DFT results

BaCuAlSi2 in I-4m2 (+0.8% uniaxial strain along [001]) was studied in N12-SX, where its average DOS within approximately ±0.2 eV of the Fermi level equals 0.147 states/eV per atom. Within HSEsol, TaCo in #221 (remark: not the ground state) is found to have an average DOS within approximately ±0.2 eV of the Fermi level of 0.199 states/eV per atom, a spin polarization near the Fermi level of 29.11 % and a largest local magnetic moment (spin contribution) of 1.860 μB.